According to PBEsol+DMFT, Sr2NiAuP2 (space group No. 187) has a calculated energy band gap of 0.00 eV.
At the r2SCAN level, Ca3Ag2Ga (space group No. 123) shows a calculated energy band gap of 0.00 eV.
At the revTPSS level, VTa (space group P4/nmm) shows a calculated energy band gap of 0.00 eV.
According to PBEsol, Sc6Bi2PS3 (space group No. 12) has a calculated energy band gap of 0.00 eV.